| Crystal | Space group | Case | Theory | Remark | Result |
|---|---|---|---|---|---|
| trigonal SrAl2Si2 | P-3m1, trigonal | - | DFT (PBEsol) | doubtful | free-carrier plasma energy in the ab plane 2.343 eV |
| trigonal AgPt | P-3m1, trigonal | in the unit cell of AgAl | DFT (PBE) | - | D(E) averaged from about 0.2 eV below to about 0.2 eV above E_F 0.836 states/eV per atom |
| WCo2Al | P4/mmm | - | DFT (PBEsol) | - | direction-averaged resistivity scaling figure of merit (ρ_0λ) 12.47 10⁻¹⁶ Ω m²; ρλ figure of merit for basal-plane transport 11.94 10⁻¹⁶ Ω m²; ρλ along the c-axis 13.72 10⁻¹⁶ Ω m²; ν_VRH 0.255; longitudinal wave speed c_L in a polycrystal 6.213 km s⁻¹; shear sound speed (polycrystalline) 3.565 km s⁻¹ |
| magnesium aluminate spinel | Fd-3m, cubic | uniaxial strain ε = -3% along [001] | PET-OMAD-S (machine-learned potential) | - | E_strained − E_unstrained 4.019 meV per atom; σ (uniaxial, tension positive) -4.213 GPa |